HSE gives one added water molecule (whole or as two hydroxyls) in amorphous In-Zn oxide (In:Zn = 1:1) (remark: a learned potential made the glass; not checked against measurements, and a related check on crystals missed) a standard deviation over sites beside voids of the energy as two hydroxyls less that as the whole molecule of 0.46 eV.